{"compound": "MgMo₂Rh₃", "space_group": "P4/mmm", "method": "MS-B86bl", "mean atomic volume [Å³/atom]": 14.7}
{"compound": "Sn₃HgSeTe₃", "space_group": "Amm2", "method": "PBEsol", "remark": "without LO-TO splitting", "highest Γ-point phonon frequency [cm-1]": 138}